Calculated properties

ferroelectric o-phase (Pca21) Hf0.5Zr0.5O2 (001) layer between two grounded W (110) contacts, 8 cation planes thick, ordered alloy, bcc W strained to fit the film, abrupt single-domain model, polarization counted from cubic fluorite, with 1/6 O added for each outermost cation at its top interface, polarized toward the top interface, at the interface that the polarization points away from by r²SCAN+rVV10 (remark: not checked against measurements) => number of contacts from film Zr to electrode W, normalized by interface area 13.9 per nm², shortest Zr(film)–W(electrode) distance 2.94 Å, average length of interfacial contacts between Zr atoms of the film and W atoms of the electrode 3.42 Å